First-principles data

When NaFeO2 [C2/m] (-0.5% biaxial strain in the (100) plane) is calculated with DFT-PBE, the maximum first-shell Na–neighbour separation r_max is 2.388 Å and the relative change in the (100) interplanar spacing is 0.345 %.
When Ge1 Na4 O6 Si1 [Cm, monoclinic] (9 GPa) is calculated with DFT-PBE, the maximum first-shell Na–neighbour separation r_max is 2.500 Å and the relative change in volume ΔV/V0 is -11.33 %.